| Compound | Space group | System | Functional | Remark | Result | experiment |
|---|---|---|---|---|---|---|
| C15 RbBi2 | - | Cs substitutional on Rb (Cs_Rb), substitution level 1/8 | r2SCAN meta-GGA | doubtful | density of states within about 0.4 eV of the Fermi level 0.414 states/eV per atom | - |
| NbW3Se8 | Pmm2 | - | PBE+D3(BJ) | - | density of states within about 0.4 eV of the Fermi level 0.265 states/eV per atom | - |
| BC2As | Pmm2 | with +1% equibiaxial strain applied parallel to (100) | GGA-PBE | - | density of states within about 0.4 eV of the Fermi level 0.028 states/eV per atom | - |
| rock-salt NbC | - | - | GGA-PBE | - | density of states within about 0.4 eV of the Fermi level 0.370 states/eV per atom; shear modulus (Hill average) 193.0 GPa; Young's modulus (Hill average) 477.1 GPa; elastic constant C11 622.9 GPa; elastic constant C12 140.3 GPa; elastic constant C44 166.1 GPa | shear modulus 167 GPa (average shear modulus), Young's modulus 580 GPa, C11 620 GPa (rock salt, single crystal), C12 200 GPa (rock salt, single crystal), C44 150 GPa (rock salt, single crystal) |
| In3NPAs | P3m1 | - | GGA-PBEsol | - | density of states within about 0.4 eV of the Fermi level 0.113 states/eV per atom | - |
| HfTiN | Cmmm | neutral N vacancy (V_N) (next to 4 Hf and 2 Ti), simulation box of 24 atoms | WC | - | density of states within about 0.4 eV of the Fermi level 0.570 states/eV per atom | - |
| Sn6Ge3Si5 | Cm | Sb substitutional on Sn (Sb_Sn) (site 2 of 6), Sb doping level: 8.33% | GGA-PBE | - | density of states within about 0.4 eV of the Fermi level 0.158 states/eV per atom | - |
| Ta2Si3C5 | R3m | neutral Si vacancy (site 1 of 3), 40-atom cell | GGA-PBEsol | - | density of states within about 0.4 eV of the Fermi level 0.299 states/eV per atom | - |
| Ta2Ti2P3N | I4/mmm | - | GGA-PBE | - | density of states within about 0.4 eV of the Fermi level 0.681 states/eV per atom | - |
| ZrTaAlC | P-6m2 | - | GGA-PBE | - | density of states within about 0.4 eV of the Fermi level 0.359 states/eV per atom | - |
| Si4GeC3 | P-43m | As substituting for Ge, 1 in 4 | GGA-PBEsol | - | density of states within about 0.4 eV of the Fermi level 0.050 states/eV per atom | - |
| YB2C2 | C2/m | - | r2SCAN meta-GGA | - | density of states within about 0.4 eV of the Fermi level 0.166 states/eV per atom | - |
| MnZnTe2 | Pnnm | - | GGA-PBE | - | density of states within about 0.4 eV of the Fermi level 0.613 states/eV per atom; spin polarisation near the Fermi level -30.02 %; largest spin moment on one atom 3.383 μB | - |
| TiTaNbO6 | C2/m | neutral Ta vacancy (V_Ta) (site 2 of 2), simulation box of 36 atoms | GGA-PBE | - | density of states within about 0.4 eV of the Fermi level 0.189 states/eV per atom | - |
| PtPdSi | I-4m2 | - | optB88-vdW | - | density of states within about 0.4 eV of the Fermi level 0.416 states/eV per atom | - |
| CdI2-type CoO2 | - | Cl substitutional on O (Cl_O), substitution level 1/18 | rev-vdW-DF2 | - | density of states within about 0.4 eV of the Fermi level 0.879 states/eV per atom; spin polarisation near the Fermi level -36.37 %; net spin moment of the cell 5.802 μB; largest spin moment on one atom 0.541 μB | - |
| Zr2CS MAX phase | - | - | r2SCAN meta-GGA | - | density of states within about 0.4 eV of the Fermi level 0.205 states/eV per atom | - |
| In2GaTe2Se | P3m1 | - | DFT-LDA | - | density of states within about 0.4 eV of the Fermi level 0.379 states/eV per atom | - |
| Heusler LiPd2Ge | - | - | r2SCAN meta-GGA | - | density of states within about 0.4 eV of the Fermi level 0.441 states/eV per atom | - |
| PdSeS | P21/c | - | GGA-PBE | - | density of states within about 0.4 eV of the Fermi level 0.251 states/eV per atom | - |
| TaWMo3P5 | P3m1 | Se substitutional on P (Se_P) (site 5 of 5), Se doping level: 20% | DFT-LDA | - | density of states within about 0.4 eV of the Fermi level 0.493 states/eV per atom | - |
| ZrTi2N3 | C2/m | - | DFT-LDA | - | density of states within about 0.4 eV of the Fermi level 0.394 states/eV per atom | - |
| Nb2SSe3 | P3m1 | neutral Se vacancy (site 3 of 3), 24-atom cell | rev-vdW-DF2 | doubtful | density of states within about 0.4 eV of the Fermi level 0.589 states/eV per atom | - |
| Na | Im-3m | - | GGA-PBEsol | - | density of states within about 0.4 eV of the Fermi level 0.467 states/eV per atom | - |